Q: What does DFT (r2SCAN) give for Zr2Sn in Pnma?
A: The volume is 22.3 Å³ per atom.